Calculations on a (10-10) slab of Ni-Ag-In compound Ni2AgIn (P-3m1, no. 164) (10.2-Å-thick slab) with GGA-PBEsol yield a vacuum work function of 4.24 eV. With r2SCAN+SOC, we obtain for the (11-20) surface of HfTaSi2C4 (P3m1) (4.9 Å film) a vacuum work function of 3.84 eV. Calculations on the (110) surface of Co3Pt4Cu (P4/mmm) (3.8 Å film) with optB88-vdW yield a vacuum work function of 5.25 eV. Calculations on a (100) film of BaMnFeP2 (barium manganese iron phosphide) (ca. 8 Å thick, outermost manganese exchanged for vanadium) with GGA-PBEsol yield a vacuum work function of 3.80 eV. Calculations on a (100) slab of HfNiGe2 (hafnium nickel germanide) (Pmn21, no. 31) (7.8-Å-thick slab) with r2SCAN+rVV10 yield a vacuum work function of 4.33 eV. With r²SCAN, we obtain for a (100) film of Ba-Ga-Al compound BaGa3Al (ca. 11 Å thick, outermost aluminum exchanged for magnesium) a vacuum work function of 3.29 eV. Calculations on a (110) slab of Sr-Cu-In compound Sr3Cu2In4 (C2/m, no. 12) (4.3-Å-thick slab) with AM05 yield a vacuum work function of 2.21 eV. Calculations on the (100) surface of ScHfCu (P4/nmm) (7.8 Å film) with rev-vdW-DF2 yield a vacuum work function of 3.69 eV. With HSEsol, we obtain for a (11-20) slab of Mn2IrN (manganese iridium nitride) (P-6m2, no. 187) (6.6-Å-thick slab) (remark: doubtful: this k-mesh is coarse for a metal) a vacuum work function of 4.10 eV. Calculations on a (101) slab of Ti-Cu-Bi compound Ti4CuBi2 (I4/mcm, no. 140) (8.7-Å-thick slab) with HSE yield a vacuum work function of 3.78 eV. Calculations on a sheet of AuBi2F12 (gold bismuth fluoride) (P-1, no. 2) (2L) with optB88-vdW (remark: doubtful: the cells may differ in a second way, such as a distortion that only some of them made, so their differences needn't come from the stated change) yield a vacuum work function of 9.90 eV. With MS0, we obtain for a (10-10) slab of Y3MnAl3Ge2 (yttrium manganese aluminum germanide) (P-62m, no. 189) (17.9-Å-thick slab) (remark: not the ground state) a vacuum work function of 2.91 eV. Calculations on the (110) L21 NbNi2Sn surface (13.0-Å-thick slab) with HSE yield a vacuum work function of 4.62 eV. Calculations on a (100) slab of Ti-Ru-Al compound Ti3Ru4Al (I4/mmm, no. 139) (10.7-Å-thick slab) with r2SCAN+D3(BJ)-ATM yield a vacuum work function of 4.56 eV. With r2SCAN+SOC, we obtain for a (010) slab of La5YSb6 (lanthanum yttrium antimonide) (C2/m, no. 12) (6.8-Å-thick slab) a vacuum work function of 3.48 eV. With r²SCAN, we obtain for the (110) B2 VRu surface (4.2-Å-thick slab) a vacuum work function of 4.71 eV. Calculations on the (100) surface of HfZrBi (I4mm) (11.2 Å film) with HSE yield a vacuum work function of 3.74 eV. With r²SCAN, we obtain for a (10-10) film of Au-Al compound Au5Al (approximately 13 Å in thickness, {11-20}-oriented in the parent hexagonal frame, silver in place of the outermost gold) a vacuum work function of 4.27 eV. Calculations on a (110) film of Ca3SnSe4 (calcium tin selenide) (approximately 12 Å thick, {100} in cubic notation, with cadmium replacing the outermost calcium) with GGA-PBEsol (remark: doubtful) yield a vacuum work function of 5.00 eV. Calculations on a Cd_Ga center in a sheet of BiSb2GaSe6 (1-in-4 replacement) with HSE (remark: doubtful) yield a vacuum work function of 5.82 eV. Calculations on a (10-11) slab of KRuO3 (potassium ruthenium oxide) (R-3m, no. 166) (17.9-Å-thick slab) with AM05 yield a vacuum work function of 2.89 eV. With HSE, we obtain for a (101) film of TiBi2 (about 9 Å thick, with Sb for the outermost Bi) a vacuum work function of 4.07 eV. With PBEsol+D3(BJ), we obtain for the (001) surface of ZrGe3 (Cmcm) (5.7 Å film) a vacuum work function of 4.38 eV. With HSE, we obtain for the (001) surface of NaPoSe2 (I41/amd) (11.9 Å film) (remark: doubtful) a vacuum work function of 4.41 eV.